Computed values

crystal & symmetry & system & functional & remark & result \\
\hline
bare Si(001)-2×1 & - & band of the scissor of SbH2 bonded to Si (one mode per cell) at the reacting site after the step SbH3(g) → SbH2* + H* (at the two atoms of one dimer (bare Si and bare Si)), A$_{cell}$ = 2.4 nm² & rev-vdW-DF2 & not checked against measurements; the product may have lower forms & IR band intensity per simulation cell (electric field along the surface normal) 0.0 km/mol \\
an O vacancy near the interface of amorphous ZrO2 on amorphous Al2O3 & - & 5.2 Å into the amorphous Al2O3 from interface 2, at a site bonded to 3 Al, Fermi level at the VBM of amorphous ZrO2, against O2 molecules & HSE06 & one site in one model; a lower structure may be missing; not checked against measurements & formation energy for a defect charge of +2 -1.52 eV \\
P at the (10-13)[1-210] symmetric tilt grain boundary in hcp Ru & - & solute in place of Ru, solute density per area 1.5 nm⁻² & r²SCAN + Landauer transport & this method missed its lab check on pure metals' clean boundaries; may not be converged & increase in resistance-area product over the clean boundary 0.087 fΩ m²; area-specific resistance 0.405 fΩ m²; mean electron reflectance 41.7 %; Landauer–Büttiker conductance per unit area 1.029 ×10¹⁵ S/m² \\
fragmentation of the cyclic adsorbate CH(SiH$_{3}$)CHCHCHCH into Cp and SiH$_{3}$ adspecies on the silicon-terminated (112) facet of tetragonal MoSi$_{2}$ & - & - & RPBE//rev-vdW-DF2 & a much lower path may exist & transition-state energy relative to the adsorbed reactant 1.35 eV; E$_{a}$,app (from the gas-phase reactant) 0.74 eV \\
amorphous Si$_{3}$N$_{4}$, surface groups: 4.3 NH$_{2}$/nm² + 4.3 NH/nm² & - & reaction Ru(C6H6)(chd) → Ru(C6H6)* + chd (Ru(C6H6)(chd) = (benzene)(1,3-cyclohexadiene)ruthenium) at a full inhibitor layer of acetylacetone (enol) (bound by Hacac + NH2* → C5H7O2* + NH3; 3.4 per nm²), less one molecule per cell,, 10 Pa gas pressure, 1.16 nm² cell & transition-state theory on optB88-vdW//r²SCAN+rVV10 & not checked against measurements; a spectator ligand has slipped on or left its metal; from a constrained structure, not a true saddle; its edge-sharing tetrahedra may be unusually reactive; one patch of a glass that a learned potential made; the slab has a lower form; the true top may be higher; with estimated vibrations & base-10 logarithm of the per-site net rate in s⁻¹ at 150 °C, assuming no competing reactions -31.0; base-10 logarithm of the per-site net rate in s⁻¹ at 250 °C, assuming no competing reactions -25.2; base-10 logarithm of the per-site net rate in s⁻¹ at 350 °C, assuming no competing reactions -21.3 \\
baddeleyite-type HfO$_{2}$ & - & Si$_{\mathrm{Hf}}$-O$_{\mathrm{i}}$, charge -1, spin 1/2, about C1 symmetry, nucleus: Hf with 8 O at 2.06 to 2.37 Å, 2.16 Å from the atom with the most spin & HSE06 & this charge is never the stable one; the isotropic part lacks core polarization & A$_{iso}$(¹⁷⁷Hf) -18.7 MHz; axial hyperfine constant b of hafnium-177 with A∥ = a + 2b -0.56 MHz \\
gaseous Ta(NtBu)F2 & - & name: (tert-butylimido)difluorotantalum & binary-encounter-Bethe (BEB) theory on Hartree-Fock orbitals with an ωB97M-V threshold & not checked against measurements; Hartree-Fock's electronic state may differ from DFT's & Maxwellian electron-impact ionization rate coefficient at T$_{e}$ = 2 eV 3.9e-16 m³/s; Maxwellian electron-impact ionization rate coefficient at T$_{e}$ = 3 eV 3e-15 m³/s; Maxwellian electron-impact ionization rate coefficient at T$_{e}$ = 5 eV 2e-14 m³/s; Maxwellian electron-impact ionization rate coefficient at T$_{e}$ = 10 eV 1.1e-13 m³/s \\
reaction CH$_{3}$OH* + O* → CH$_{3}$O* + OH* on the Mo(111) surface & - & - & optB88-vdW//rev-vdW-DF2 & the same calculation in rev-vdW-DF2 missed its lab check; a lower minimum lies just before the saddle; the top lies below the separated reactants or products & E$_{act}$ vs. separately adsorbed reactants -0.31 eV \\
the reaction 2 NH2* → NH3* + NH* on N-terminated ε-TaN(10-11) & - & - & r²SCAN+rVV10//rev-vdW-DF2 & the same calculation in rev-vdW-DF2 missed its lab check & E$_{act}$ vs. separately adsorbed reactants 1.38 eV \\
bare Al(111) surface & - & reaction HfCl4 → HfCl3* + Cl* (dissociative adsorption), lateral cell area of 1.10 nm² & transition-state theory on r²SCAN+rVV10 & this method missed its lab check on barriers & base-10 logarithm of the rate constant (s⁻¹) at 100 °C, with the adsorbed state as the initial state 7.8; base-10 logarithm of the rate constant (s⁻¹) at 200 °C, with the adsorbed state as the initial state 8.9; base-10 logarithm of the rate constant (s⁻¹) at 300 °C, with the adsorbed state as the initial state 9.6; base-10 logarithm of the rate constant (s⁻¹) at 400 °C, with the adsorbed state as the initial state 10.1 \\
a-SiO$_{2}$ (4.1 OH/nm²) & - & band of the Si-O stretch of OH bonded to Si (mixed with the motion of the slab's own bonds; the lower in wavenumber of 2 such; one mode per cell) at the reacting site before the step O-SiHCl2* + H2O → O-SiHCl(OH)* + HCl (earlier: SiHCl3 binds at O-H and loses Cl as HCl), A$_{cell}$ = 1.5 nm² & PBEsol & not checked against measurements; one small patch, and a learned potential made the glass & IR band intensity per simulation cell (electric field along the surface normal) 15 km/mol \\
rutile SnO2 & P42/mnm & H on O's site, charge +1 & PBEsol (partly with r²SCAN force constants) + T-matrix & not checked against measurements; the defect's scattering is probably a little low; a weak resonance can come from the cell's size; rough, as a distortion around the defect is nearly unstable & resonance frequency for phonon scattering 1.9 THz \\
pristine Ir(111) & - & ordered monolayer of the carboxylic acid C19H38O2 (R-COOH → RCOO* + ½ H2, R = octadecyl), molecules packed at 3.93 per nm², 1 to a cell & r²SCAN+rVV10 on rev-vdW-DF2 geometries & this kind of calculation missed its lab check; such changes were mostly too negative & work function difference (coated minus uncoated) -2.09 eV \\
Co & Fm-3m & freestanding 1.2-nm-thick (111)-oriented thin film, 6 atomic layers thick, [10-1] transport direction, T = 300 K & PBEsol & not checked against measurements & G$_{ball}$/W 19.5 G₀/nm; G$_{ballistic}$/A 1.26 ×10¹⁵ S/m²; ballistic conductance per unit area normalised by its bulk value 0.756; CRTA conductivity divided by the bulk value at identical τ 0.826; relative contribution of the majority spin channel to the total ballistic conductance 42 % \\
gaseous Ni(OH)2 & - & name: dihydroxonickel & ωB97X-D3(BJ) & - & Hirshfeld charge of the nickel atom 0.48 e; Hirshfeld partial charge of each hydroxide ligand -0.24 e; Hirshfeld spin population ρ$_{spin}$(Ni) 1.64; integrated spin density per hydroxyl ligand (Hirshfeld partitioning) 0.18 \\
zinc-blende ZnSe & F-43m & B$_{\mathrm{i}}$ defect & HSE06 & a lower state may be missing; a charge may not be stable; this method missed its lab check on levels & zero-phonon line energy E$_{ZPL}$ for capture of a hole by the defect with charge 0 1.99 eV; relaxation energy for hole capture in charge state 0 1.14 eV; emission maximum assuming radiative hole capture by a center of charge 0 0.85 eV; full width at half maximum of the emission band at 300 K for hole capture at charge 0 0.60 eV \\